{"compound": "RuCo3GeSi3", "space_group": "R3, No. 146", "method": "DFT-PBEsol", "cell length a [Å]": 6.348, "c-axis lattice parameter [Å]": 7.924, "crystal density [g cm⁻³]": 7.832, "mean nearest-neighbour distance [Å]": 2.328}